| Formula | Symmetry | Method | Modulus of rigidity [GPa] | Young's modulus E [GPa] |
|---|---|---|---|---|
| Bi2MgTe4 | R-3m | r²SCAN+rVV10 | 19 | 47 |